DFT results

When an O atom (bonded to 1 In and 3 Zn; 3.16 Å from the defect) at an O vacancy (charge +2; the missing O was bonded to 1 In and 3 Zn; nearest metals Zn at 1.8 Å, In at 2.5 Å, Zn at 2.5 Å, Zn at 2.6 Å and In at 3.3 Å) in amorphous In-Zn-O with In:Zn = 1:2 is calculated with r2SCAN meta-GGA (remark: not checked against measurements; a learned potential made the glass; includes a lasting rearrangement of the glass; without the cell's charged background, about 0.2 eV higher per unit of positive charge; with the core hole its sign may differ), the O 1s binding energy shift in the initial-state approximation, relative to the O mean in the pristine film is 0.15 eV and the initial-state O 1s core-level binding energy shift relative to the same atom in the defect-free structure is 0.24 eV. When an O atom (bonded to 2 In and 1 Zn; 2.98 Å from the defect) at an O vacancy holding one H (charge -1; as H on metal; the missing O was bonded to 3 In; nearest metals In at 1.7 Å, In at 2.3 Å, In at 2.5 Å, In at 3.0 Å and In at 3.0 Å) in amorphous In-Zn-O with In:Zn = 2:1 is calculated with r2SCAN meta-GGA (remark: not checked against measurements; a learned potential made the glass; the structure isn't a minimum in HSE06; it may ionize in a larger cell; metals trap two of the electrons, and in HSE06 such forms are almost never as stable as charge +1; without the cell's charged background, about 0.2 eV higher per unit of positive charge; with the core hole its sign may differ), the O 1s binding energy shift in the initial-state approximation, relative to the O mean in the pristine film is -0.02 eV and the initial-state O 1s core-level binding energy shift relative to the same atom in the defect-free structure is -0.14 eV. When an O atom (bonded to 1 In and 2 Ga; to 1 In, 1 Ga and 1 Zn without the defect; 3.06 Å from the defect) at interstitial H (charge -1; as a hydroxyl; nearest metals Zn at 2.4 Å, Zn at 2.4 Å, Zn at 2.5 Å, Zn at 2.8 Å and In at 2.9 Å) in a-InGaZnO (In:Ga:Zn = 1:1:2) is calculated with r2SCAN meta-GGA (remark: not checked against measurements; a learned potential made the glass; it may ionize in a larger cell; metals trap two of the electrons, and in HSE06 such forms are almost never as stable as charge +1; includes a lasting rearrangement of the glass; without the cell's charged background, about 0.2 eV higher per unit of positive charge; with the core hole its sign may differ), the O 1s binding energy shift in the initial-state approximation, relative to the O mean in the pristine film is -0.37 eV and the initial-state O 1s core-level binding energy shift relative to the same atom in the defect-free structure is -0.28 eV. When an O atom (bonded to 2 In and 1 Ga; 3.89 Å from the defect) at two interstitial H from a split H2 (charge 0; as one H on metal and a hydroxyl; the metals nearest to either H are In at 1.8 Å, Ga at 2.3 Å, In at 2.7 Å, In at 2.7 Å and In at 2.8 Å) in amorphous In-Ga-O with In:Ga = 1:1 is calculated with r2SCAN meta-GGA (remark: not checked against measurements; a learned potential made the glass; with the core hole its sign may differ), the O 1s binding energy shift in the initial-state approximation, relative to the O mean in the pristine film is -0.01 eV and the initial-state O 1s core-level binding energy shift relative to the same atom in the defect-free structure is -0.02 eV. We ran r2SCAN meta-GGA on an O atom (bonded to 1 Ga and 2 Zn; 2.80 Å from the defect) at interstitial H (charge +1; as a hydroxyl; nearest metals Zn at 2.4 Å, Zn at 2.4 Å, Zn at 2.4 Å, Ga at 2.6 Å and Zn at 2.8 Å) in amorphous Ga-Zn-O with Ga:Zn = 1:2 (remark: not checked against measurements; a learned potential made the glass; includes a lasting rearrangement of the glass; without the cell's charged background, about 0.2 eV higher per unit of positive charge; with the core hole its sign may differ) and found that its O 1s binding energy shift in the initial-state approximation, relative to the O mean in the pristine film is -0.53 eV and its initial-state O 1s core-level binding energy shift relative to the same atom in the defect-free structure is -0.33 eV. We ran r2SCAN meta-GGA on an O atom (bonded to 1 In and 2 Ga; 2.79 Å from the defect) at an O vacancy (charge 0; the missing O was bonded to 3 Ga; nearest metals Ga at 1.6 Å, Ga at 2.0 Å, Ga at 2.1 Å, In at 3.3 Å and Ga at 3.4 Å) in amorphous In-Ga-O with In:Ga = 1:2 (remark: not checked against measurements; a learned potential made the glass; includes a lasting rearrangement of the glass; with the core hole its sign may differ) and found that its O 1s binding energy shift in the initial-state approximation, relative to the O mean in the pristine film is -0.14 eV and its initial-state O 1s core-level binding energy shift relative to the same atom in the defect-free structure is 0.09 eV. We ran r2SCAN meta-GGA on an O atom (bonded to 1 Ga and 2 Zn; 2.83 Å from the defect) at an O vacancy holding one H (charge +1; as H on metal; the missing O was bonded to 3 Ga; nearest metals Ga at 1.8 Å, Ga at 1.8 Å, Ga at 3.3 Å, Ga at 3.4 Å and Ga at 3.4 Å) in a-InGaZnO (In:Ga:Zn = 1:3:2) (remark: not checked against measurements; a learned potential made the glass; without the cell's charged background, about 0.2 eV higher per unit of positive charge; with the core hole its sign may differ) and found that its O 1s binding energy shift in the initial-state approximation, relative to the O mean in the pristine film is -0.16 eV and its initial-state O 1s core-level binding energy shift relative to the same atom in the defect-free structure is 0.10 eV. We ran r2SCAN meta-GGA on an O atom (bonded to 3 Ga; 2.83 Å from the defect) at an O vacancy (charge 0; the missing O was bonded to 2 Ga and 1 Zn; nearest metals Zn at 1.5 Å, Ga at 1.6 Å, Ga at 1.8 Å, Ga at 3.1 Å and Ga at 3.3 Å) in amorphous Ga-Zn-O with Ga:Zn = 2:1 (remark: not checked against measurements; a learned potential made the glass; with the core hole its sign may differ) and found that its O 1s binding energy shift in the initial-state approximation, relative to the O mean in the pristine film is 0.07 eV and its initial-state O 1s core-level binding energy shift relative to the same atom in the defect-free structure is -0.28 eV. We ran r2SCAN meta-GGA on an O atom (bonded to 3 Ga; 3.84 Å from the defect) at interstitial H (charge -1; as H on metal; nearest metals Ga at 1.5 Å, Ga at 2.6 Å, Ga at 2.6 Å, Ga at 2.7 Å and Ga at 3.4 Å) in non-crystalline Ga2O3 (remark: not checked against measurements; a learned potential made the glass; usually not the lowest form at this charge; without the cell's charged background, about 0.2 eV higher per unit of positive charge; with the core hole its sign may differ) and found that its O 1s binding energy shift in the initial-state approximation, relative to the O mean in the pristine film is 0.33 eV and its initial-state O 1s core-level binding energy shift relative to the same atom in the defect-free structure is 0.01 eV. We ran r2SCAN meta-GGA on an O atom (bonded to 3 In and 1 Zn; 3.97 Å from the defect) at an O vacancy with one H 3.7 Å away (charge -1; as H on metal; the missing O was bonded to 3 In; the metals nearest to the vacant site are In at 1.9 Å, In at 2.0 Å, In at 2.4 Å, In at 2.7 Å and Zn at 4.0 Å) in amorphous In-Zn-O with In:Zn = 5:1 (remark: not checked against measurements; a learned potential made the glass; the structure isn't a minimum in HSE06; it may ionize in a larger cell; metals trap two of the electrons, and in HSE06 such forms are almost never as stable as charge +1; without the cell's charged background, about 0.2 eV higher per unit of positive charge; with the core hole its sign may differ) and found that its O 1s binding energy shift in the initial-state approximation, relative to the O mean in the pristine film is 0.10 eV and its initial-state O 1s core-level binding energy shift relative to the same atom in the defect-free structure is 0.20 eV. When an O atom (bonded to 3 Ga; 2.34 Å from the defect) at an O vacancy (charge +2; the missing O was bonded to 3 Ga; nearest metals Ga at 2.2 Å, Ga at 2.4 Å, Ga at 2.5 Å, Ga at 2.5 Å and Ga at 2.8 Å) in amorphous Ga-Zn oxide (Ga:Zn = 5:1) is calculated with r2SCAN meta-GGA (remark: not checked against measurements; a learned potential made the glass; includes a lasting rearrangement of the glass; without the cell's charged background, about 0.2 eV higher per unit of positive charge; with the core hole its sign may differ), the O 1s binding energy shift in the initial-state approximation, relative to the O mean in the pristine film is 0.82 eV and the initial-state O 1s core-level binding energy shift relative to the same atom in the defect-free structure is 0.55 eV. When an O atom (bonded to 1 In and 2 Zn; to 1 In and 3 Zn without the defect; 1.85 Å from the defect) at an O vacancy (charge +2; the missing O was bonded to 2 Ga and 1 Zn; nearest metals Ga at 1.8 Å, Zn at 1.9 Å, Ga at 2.7 Å, In at 3.1 Å and Zn at 3.1 Å) in amorphous In-Ga-Zn oxide (In:Ga:Zn = 1:3:6) is calculated with r2SCAN meta-GGA (remark: not checked against measurements; a learned potential made the glass; without the cell's charged background, about 0.2 eV higher per unit of positive charge; with the core hole its sign may differ), the O 1s binding energy shift in the initial-state approximation, relative to the O mean in the pristine film is -0.74 eV and the initial-state O 1s core-level binding energy shift relative to the same atom in the defect-free structure is -0.15 eV.